Computed values

Calculations on a Co₂NiIr(001) slab (No. 63) with r²SCAN yield a r2SCAN molecular adsorption energy of CH₄ of -0.07 eV.
With r²SCAN, we obtain for a TiNi₁₂In₂Ga₁₃(111) slab (No. 216) a r2SCAN molecular adsorption energy of CH₄ of -0.16 eV.
With r²SCAN, we obtain for a HfSn₂O₆(110) slab (No. 136) a r2SCAN molecular adsorption energy of CH₄ of -0.36 eV.
Calculations on a Cr₂MoO₆(110) slab (No. 136) with r²SCAN yield a r2SCAN molecular adsorption energy of CH₄ of -0.24 eV.
Calculations on an Ir₃Te₂Se₆(101̄1) slab (No. 148) with r²SCAN yield a r2SCAN molecular adsorption energy of CH₄ of -0.15 eV.
With r²SCAN, we obtain for a ZrOsTe(110) slab (No. 216) a r2SCAN molecular adsorption energy of CH₄ of -0.25 eV.
Calculations on an InTh₄Te₃(110) slab (No. 229) with r²SCAN yield a r2SCAN molecular adsorption energy of CH₄ of -0.18 eV.
With r²SCAN, we obtain for a ThPtIn(112̄1) slab (No. 189) a r2SCAN molecular adsorption energy of CH₄ of -0.24 eV.
Calculations on the (001) surface of tetragonal SrTiO3 (I4/mcm) with r²SCAN yield a r2SCAN molecular adsorption energy of CH₄ of -0.27 eV.
Calculations on the (101) surface of TbIrGa (Pnma) with r²SCAN yield a r2SCAN molecular adsorption energy of CH₄ of -0.21 eV.
Calculations on the (001) surface of BaHfN2 (P4/nmm) with r²SCAN yield a r2SCAN molecular adsorption energy of CH₄ of -0.13 eV.
With r²SCAN, we obtain for a Ta₂Ga₅Al(100) slab (No. 4) a r2SCAN molecular adsorption energy of CH₄ of -0.12 eV.
With r²SCAN, we obtain for a LaRuSi(001) slab (No. 129) a r2SCAN molecular adsorption energy of CH₄ of -0.11 eV.
With r²SCAN, we obtain for a Sr₁₀Al₄Si₆O(001) slab (No. 71) a r2SCAN molecular adsorption energy of CH₄ of -0.13 eV.
Calculations on a NdIr₄B₄(100) slab (No. 86) with r²SCAN yield a r2SCAN molecular adsorption energy of CH₄ of -0.30 eV.
Calculations on the (210) surface of ScPtGa (Pnma) with r²SCAN yield a r2SCAN molecular adsorption energy of CH₄ of -0.26 eV.
With r²SCAN, we obtain for a Sr₆HfO₈(111) slab (No. 225) a r2SCAN molecular adsorption energy of CH₄ of -0.29 eV.
With r²SCAN, we obtain for the (0001) surface of Sc5Ru3 (P63/mcm) a r2SCAN molecular adsorption energy of CH₄ of -0.25 eV.
With r²SCAN, we obtain for a Ca₂NF(101) slab (No. 62) a r2SCAN molecular adsorption energy of CH₄ of -0.16 eV.
Calculations on a TbCu₄Cd(111) slab (No. 216) with r²SCAN yield a r2SCAN molecular adsorption energy of CH₄ of -0.22 eV.
Calculations on a Ba₆HfO₈(111) slab (No. 225) with r²SCAN yield a r2SCAN molecular adsorption energy of CH₄ of -0.25 eV.
With r²SCAN, we obtain for a Pr₃Pt₃Sb₄(110) slab (No. 220) a r2SCAN molecular adsorption energy of CH₄ of -0.27 eV.
Calculations on a Ba₂HfZrN₄(102) slab (No. 129) with r²SCAN yield a r2SCAN molecular adsorption energy of CH₄ of -0.19 eV.
With r²SCAN, we obtain for the (111) surface of orthorhombic Sr2Ge (Pnma) a r2SCAN molecular adsorption energy of CH₄ of -0.17 eV.